Task: estimate the DFT-LDA result for Ni4Pt4SrBa3 in Pmm2 (remark: doubtful: it includes the strain energy of another functional's geometry).
Answer: ΔH_mix relative to SrPtNi (Imma) and BaPtNi (Imma) 6.488 meV/atom